Computed values

Task: estimate the DFT (r2SCAN) result for silicon(IV) oxide in P3_121, No. 152 (α-quartz polymorph, expanded under negative hydrostatic pressure).
Answer: bond distance r_Si–O (bond with the largest elongation, mean linear strain 0%) 1.617 Å, bond distance r_Si–O (bond with the largest elongation, mean linear strain 0.8%) 1.617 Å, bond distance r_Si–O (bond with the largest elongation, mean linear strain 2%) 1.617 Å, bond distance r_Si–O (bond with the largest elongation, mean linear strain 3%) 1.617 Å, bond distance r_Si–O (bond with the largest elongation, mean linear strain 3.5%) 1.617 Å and bond distance r_Si–O (bond with the largest elongation, mean linear strain 3.8%) 1.619 Å